Computed values

Formula; Space group; Theory; Remark; Result
Mg5Ir4Sn; C2/m; r2SCAN; -; "states at the Fermi level per eV per atom of its element (Ir 5d) 0.45; states at the Fermi level per eV per atom of its element (Sn 5s) 0.042; states at the Fermi level per eV per atom of its element (Sn 5p) 0.34"
K2TbPuTe4; P2/m; r2SCAN+rVV10; -; "electron mass (along b) 5.5 m_e; electron mass (along a) 16 m_e; electron mass (normal to the ab plane) 49 m_e"
BaPbHgO2I2; Cm, No. 8; r2SCAN+rVV10; -; "mean Bader charge (Ba) 1.54 e; mean Bader charge (Pb) 1.28 e; mean Bader charge (Hg) 0.82 e; mean Bader charge (O) -1.16 e; mean Bader charge (I) -0.66 e"
LaFeAl; C2/m; r2SCAN; -; "elastic constant (C11) 92.8 GPa; elastic constant (C12) 54.3 GPa; elastic constant (C13) 22.0 GPa; elastic constant (C22) 122 GPa; elastic constant (C23) 39.8 GPa; elastic constant (C33) 83.1 GPa"
Sr2LaTaO6 (strontium lanthanum tantalum oxide); C2/m, No. 12; r2SCAN; -; "energy above hull 22 meV/atom; cohesive energy 6.61 eV/atom; density 6.46 g/cm³; formation energy with spin-orbit coupling -3.355 eV/atom"
Zr-Nb-Ru compound Zr2NbRu; P4/mmm, No. 123; r2SCAN; -; "reflectance (450 nm) 52 %; reflectance (550 nm) 54 %; reflectance (633 nm) 56 %; reflectance (650 nm) 58 %"
Ag-Al compound Ag7Al3; Pm, No. 6; r2SCAN; -; "permittivity at 633 nm (ε1) -16; permittivity at 633 nm (ε2) 14"
Ta2GaB (tantalum gallium boride); P63/mmc, No. 194; r2SCAN; -; formation energy -0.55 eV per atom
Hf-Co-Al compound HfCoAl2; Cmcm, No. 63; r2SCAN; -; formation energy -0.52 eV per atom
Zr3PdPt2Ga2Al; Amm2, No. 38; r2SCAN; -; "elastic constant (C11) 204 GPa; elastic constant (C12) 130 GPa; elastic constant (C13) 134 GPa; elastic constant (C22) 262 GPa; elastic constant (C23) 102 GPa; elastic constant (C33) 259 GPa"
BaRuAuP (barium ruthenium gold phosphide); P4/nmm, No. 129; r2SCAN; -; "permittivity at 633 nm (ε1) 1.3; permittivity at 633 nm (ε2) 13"
PtSnTe4; P2/m; r2SCAN+rVV10; metallic, and in good metals electrons carry most of the heat; "bulk over shear modulus 1.98; longitudinal sound speed 2.86 km/s; transverse sound speed 1.57 km/s; mean sound speed 1.75 km/s; Debye temperature 171 K; minimum lattice thermal conductivity 0.36 W/(m K)"
Sr3PdZn; P21/m; r2SCAN; -; "electrons per atom (filled shells, Pd 4d) 9.7; band centre from the Fermi level (filled shells, Pd 4d) -2.90 eV; electrons per atom (filled shells, Zn 3d) 10; band centre from the Fermi level (filled shells, Zn 3d) -7.41 eV"
Fe-Rh-Zn-Sn compound FeRh4Zn2Sn; P4/mmm, No. 123; r2SCAN; -; "interband ε2 (0.5 eV) 31; interband ε2 (0.75 eV) 25; interband ε2 (1 eV) 25; interband ε2 (1.25 eV) 24; interband ε2 (1.5 eV) 23; interband ε2 (2 eV) 24"
La-Mg-Ga-Al compound La2MgGa3Al4; P-4m2, No. 115; r2SCAN; -; volume 21.1 Å³ per atom
Na2Si3P3; C2/m, No. 12; r2SCAN shifted to the HSE06 gap; -; "calculated onset above band gap 0.38 eV; onset of direct absorption at 10 per μm 2.85 eV; direct absorption at 589 nm 0.41 per μm; efficiency of an ideal solar cell 0.5 μm thick by direct absorption 14.5 %"
Ag-Al compound Ag3Al4; Imm2, No. 44; r2SCAN; -; "interband ε2 (3 eV) 10; interband ε2 (5 eV) 2.6"
Cs3Al2As3 (cesium aluminum arsenide); P21/m, No. 11; r2SCAN+rVV10 shifted to the HSE06 gap; -; "refractive index at 589 nm (nearly perpendicular to the bc plane) 2.82; refractive index at 589 nm (at 5° from c) 2.99; refractive index at 589 nm (along b) 3.12"
ordered Sc7Hf0.5Zr0.5; Amm2, No. 38; r2SCAN; -; "states at the Fermi level per eV per atom of its element (Sc 3d) 0.71; states at the Fermi level per eV per atom of its element (Hf 5d) 1.01; states at the Fermi level per eV per atom of its element (Zr 4d) 0.91"
KAg2AsCl6; R3, No. 146; r2SCAN+rVV10; -; calculated band gap 2.92 eV
Ca-Pd-Zn compound Ca2Pd5Zn5; Pmmm, No. 47; r2SCAN; -; "mean Bader basin volume (Ca) 13.9 Å³; mean Bader basin volume (Pd) 20.4 Å³; mean Bader basin volume (Zn) 15.7 Å³"
Ta-Co-Au compound TaCo2Au; P4/mmm, No. 123; r2SCAN + spin-orbit coupling; -; "magnetic anisotropy constant -2.55 MJ/m³; magnetic anisotropy energy -0.44 meV per magnetic atom"
SrZrO3 (strontium zirconium oxide); R-3, No. 148; HSE06; -; calculated band gap 6.33 eV
Hf3ZrNb8; R3m; r2SCAN; -; "nearest neighbours (Nb–Nb) 2.75 Å; nearest neighbours (Hf–Nb) 3.22 Å; nearest neighbours (Zr–Nb) 3.24 Å"